Relaxed structures from a DFT study of one C atom on free-standing graphene with a trivacancy

They can include metastable forms, forms that only their symmetry keeps from distorting, and reference structures, such as a clean host or a free molecule. Many lattices were held, and may come from another functional. Learned potentials proposed many of the starting structures, and made any amorphous part.

A sheet (70 C atoms), relaxed in r2SCAN+rVV10:
70
Lattice="14.7365 0 0 -7.3683 12.7622 0 0 0 14" pbc="T T F"
C 4.906 0.111 7.018
C 7.423 0.129 7.018
C 9.973 0.108 7.016
C 13.252 0.641 7.001
C 2.3 1.342 7.01
C 4.871 1.515 7.015
C 7.384 1.544 7.015
C 9.878 1.545 7.009
C -0.254 1.631 6.99
C 12.358 1.775 6.988
C 1.067 2.127 7
C 3.585 2.144 7.012
C 6.125 2.236 7.014
C 8.626 2.25 7.01
C 11.075 2.314 6.996
C -1.266 2.583 6.977
C 1.161 3.62 6.998
C 3.626 3.59 7.011
C 6.122 3.653 7.012
C 8.594 3.689 7.007
C 11.036 3.756 6.993
C -1.257 3.915 6.979
C 2.402 4.32 7.006
C 4.873 4.334 7.012
C 7.358 4.386 7.01
C 9.801 4.444 7.001
C -2.509 4.528 6.987
C 0.009 4.469 6.991
C 2.432 5.757 7.01
C 4.901 5.776 7.013
C 7.359 5.821 7.01
C -2.5 5.92 6.997
C 0.007 5.867 7
C 9.788 5.875 7.003
C 1.234 6.524 7.01
C 3.667 6.468 7.015
C 6.138 6.526 7.014
C -3.728 6.607 7.003
C -1.236 6.571 7.002
C 8.56 6.582 7.009
C 1.23 7.935 7.016
C 3.677 7.886 7.019
C -3.715 8.014 7.01
C -1.229 7.971 7.011
C 6.162 7.972 7.016
C 8.562 8.035 7.011
C 2.455 8.613 7.021
C 4.907 8.593 7.02
C -4.945 8.731 7.012
C -2.457 8.671 7.013
C 0.011 8.66 7.016
C 7.366 8.803 7.015
C 2.444 10.017 7.023
C 4.901 9.983 7.023
C -2.432 10.074 7.017
C 0.02 10.073 7.02
C -4.92 10.151 7.015
C 7.38 10.341 7.017
C 3.665 10.684 7.023
C -3.639 10.759 7.017
C -1.2 10.781 7.019
C 1.254 10.767 7.022
C 6.01 10.856 7.02
C -6.023 11.034 7.015
C -3.696 12.148 7.018
C 3.834 12.055 7.019
C -1.199 12.187 7.019
C 1.315 12.185 7.019
C 5.376 12.163 7.016
C -5.021 12.659 7.015

A sheet (70 C atoms), relaxed in r2SCAN+rVV10:
70
Lattice="14.7365 0 0 -7.3683 12.7622 0 0 0 14" pbc="T T F"
C 4.902 0.109 6.442
C 7.367 0.12 6.428
C 9.83 0.111 6.439
C 2.389 1.382 6.436
C 12.341 1.386 6.438
C 4.902 1.52 6.401
C 7.367 1.542 6.405
C 9.83 1.522 6.402
C 3.643 2.168 6.393
C 11.088 2.171 6.395
C 6.133 2.252 6.391
C 8.599 2.253 6.392
C 3.672 3.619 6.392
C 11.061 3.622 6.397
C 6.141 3.681 6.375
C 8.592 3.681 6.377
C -2.465 4.348 6.416
C 2.461 4.347 6.411
C 4.907 4.378 6.379
C 7.366 4.411 6.37
C 9.825 4.38 6.383
C -2.471 5.78 6.413
C 2.468 5.78 6.408
C 4.926 5.826 6.378
C 9.807 5.827 6.383
C 7.367 5.854 6.367
C -3.697 6.523 6.399
C -1.232 6.47 6.436
C 1.231 6.47 6.433
C 3.695 6.522 6.393
C 6.154 6.589 6.369
C 8.579 6.59 6.372
C -1.228 7.891 6.436
C 1.227 7.891 6.433
C -3.701 7.954 6.41
C 3.7 7.953 6.404
C 6.17 8.061 6.371
C 8.564 8.06 6.374
C -2.45 8.613 6.429
C 0 8.603 6.443
C 2.449 8.613 6.424
C -4.927 8.721 6.398
C 4.924 8.719 6.394
C 7.368 8.879 6.365
C -2.434 10.027 6.441
C 0 10.029 6.448
C 2.433 10.029 6.437
C 4.908 10.149 6.41
C -4.908 10.15 6.413
C 7.369 10.506 6.373
C -3.632 10.736 6.443
C -1.216 10.745 6.449
C 1.215 10.746 6.447
C 3.632 10.738 6.438
C -5.987 11.108 6.383
C 5.991 11.099 6.38
C -1.23 12.166 6.442
C 1.226 12.167 6.44
C -5.012 12.64 6.431
C 5.003 12.65 6.427
C -1.243 3.615 6.489
C 1.24 3.614 6.485
C -0.001 4.327 6.501
C 0 5.746 6.456
C -3.692 12.137 6.458
C 3.689 12.14 6.452
C -1.247 2.195 6.565
C 1.244 2.192 6.562
C -0.002 1.523 6.851
C -0.011 0.427 7.635

A sheet (69 C atoms, net moment 1 μB), relaxed in r2SCAN+rVV10:
69
Lattice="14.7365 0 0 -7.3683 12.7622 0 0 0 14" pbc="T T F"
C 4.904 0.115 0.018
C 7.365 0.127 0.018
C 9.824 0.117 0.018
C 2.396 1.368 0.018
C 12.333 1.374 0.019
C 4.902 1.529 0.018
C 9.829 1.528 0.018
C -0.002 1.605 0.019
C 7.365 1.554 0.018
C -1.231 2.191 0.019
C 1.224 2.189 0.019
C 3.641 2.166 0.018
C 11.087 2.168 0.019
C 6.133 2.262 0.018
C 8.595 2.262 0.018
C -1.239 3.635 0.019
C 1.236 3.636 0.019
C 3.67 3.629 0.018
C 11.061 3.631 0.019
C 6.14 3.69 0.018
C 8.591 3.691 0.018
C -0.003 4.335 0.019
C -2.465 4.361 0.019
C 2.458 4.36 0.019
C 4.901 4.385 0.018
C 7.365 4.419 0.018
C 9.828 4.386 0.018
C -2.471 5.793 0.019
C -0.002 5.767 0.019
C 2.467 5.792 0.019
C 4.924 5.838 0.018
C 9.809 5.838 0.018
C 7.366 5.868 0.018
C -3.699 6.533 0.019
C -1.23 6.483 0.019
C 1.225 6.483 0.019
C 3.693 6.533 0.018
C 6.152 6.599 0.018
C 8.578 6.601 0.018
C -1.226 7.905 0.019
C 1.225 7.905 0.019
C -3.702 7.968 0.019
C 3.699 7.967 0.018
C 6.17 8.076 0.018
C 8.564 8.076 0.019
C -2.452 8.624 0.019
C -0.002 8.614 0.019
C 2.448 8.624 0.019
C -4.928 8.734 0.019
C 4.923 8.733 0.018
C 7.366 8.894 0.019
C -2.432 10.04 0.019
C -0.001 10.043 0.019
C 2.431 10.04 0.018
C -4.907 10.167 0.019
C 4.906 10.166 0.019
C 7.368 10.537 0.019
C -3.627 10.746 0.019
C 3.623 10.747 0.019
C -1.214 10.755 0.018
C 1.21 10.756 0.018
C -5.978 11.138 0.019
C 5.98 11.126 0.019
C -3.681 12.148 0.018
C 3.675 12.149 0.019
C -1.226 12.173 0.018
C 1.221 12.174 0.018
C -4.998 12.654 0.018
C 4.985 12.662 0.019
